{"compound": "CH3CHCH on the Si-terminated (110) surface of Mo3Si", "method": "rev-vdW-DF2", "remark": "this method missed its lab check", "formation energy (against CH4(g) and H2(g)) [eV]": 2.24}
{"compound": "gaseous [Sr(OH)2]2", "method": "PBE0-D3(BJ)", "shortest Sr-O distance (centre to ligand) [Å]": 2.176, "longest Sr-O distance (centre to ligand) [Å]": 2.512, "intrinsic atomic orbital charge on the central Sr [e]": 1.86, "Bader charge on the central Sr [e]": 1.66, "distance between the two central atoms [Å]": 3.208}